Simulation summary

* (71-1) Al4GeO8 surface (space group C2/m), Al4GeO8-terminated, with Al4GeO8 beneath: DFT-r2SCAN calculated gap at face 3.45 eV
* BaZrO3 (space group Imma), (001) surface, ending in half a plane of O over BaZrO: DFT-r2SCAN calculated gap at face 3.74 eV
* (310) Zn2VO(PO4)2 surface (space group I4cm), O-terminated, with O, O and ZnOP beneath: r²SCAN+U calculated gap at face 1.50 eV
* (0001) ordered Sn0.5Ge0.5Te surface (space group R-3m), terminated by a half-occupied layer of Ge, with Te beneath: r²SCAN+rVV10 calculated gap at face 0.18 eV
* Ba3Bi2(PO4)4 (space group C2/c), (20-1) surface, ending in BiO over 3 O: DFT-r2SCAN calculated gap at face 3.17 eV
* monoclinic BaBiO3 (space group C2/m), (001) surface, ending in half a plane of Bi over 2 O: DFT-r2SCAN calculated gap at face 0.29 eV
* Ca2Sb2S5 (space group P21/c), (10-1) surface, ending in Ca over S: r²SCAN+rVV10 calculated gap at face 1.61 eV
* (331) cubic rubidium hexafluorotitanate surface (space group Fm-3m), terminated by 2 F, with RbF beneath: DFT-r2SCAN calculated gap at face 5.30 eV
* (001) K2SnSe3 surface (space group P-1), Se-terminated, with K beneath: r²SCAN+rVV10 calculated gap at face 2.09 eV
* (101) SmCrS3 surface (space group Pnma), S-terminated, with Sm beneath: DFT-r2SCAN (remark: 4f levels left out) calculated gap at face 0.65 eV
* (110) RbInS2 surface (space group C2/c), In-terminated, with 2 S and S beneath: r²SCAN+rVV10 calculated gap at face 2.09 eV
* (110) ordered Ba0.25Sr0.75S surface (space group P4/mmm), BaSr3S4-terminated, with BaSr3S4 beneath: r²SCAN+rVV10 calculated gap at face 2.48 eV
* Ga2AlSb3 (space group I-4m2), (100) surface, ending in Ga2AlSb3 over Ga2AlSb3: r²SCAN+rVV10 calculated gap at face 0.84 eV
* CaMgP2O7 (space group P-1), (001) surface, ending in 2 O over O: DFT-r2SCAN calculated gap at face 5.80 eV
* (010) Y2IrO6 surface (space group P21/c), O-terminated, with O and Y beneath: DFT-r2SCAN calculated gap at face 0.39 eV
* (10-1) La2ScCrS6 surface (space group P21/c), S-terminated, with S and S beneath: DFT-r2SCAN calculated gap at face 1.26 eV